First-principles data

Na6PbO5 in I4mm by r2SCAN -> E_f -1.43 eV/atom
CoTa3S6 in P6322 by r2SCAN -> E_f -1.16 eV/atom
TiSn2 in Fddd by r2SCAN -> E_f -0.21 eV/atom
CoSn3 in Cmce by r2SCAN+rVV10 -> E_f 0.04 eV/atom